Simulation summary

Calculations on Cu<sub>10</sub>Zn (C2/m, monoclinic) with r²SCAN yield an interband ε2 (0.5 eV) of 15, an interband ε2 (0.75 eV) of 4.1, an interband ε2 (1 eV) of 1.8, an interband ε2 (1.25 eV) of 0.96, an interband ε2 (1.5 eV) of 0.66 and an interband ε2 (2 eV) of 5.6.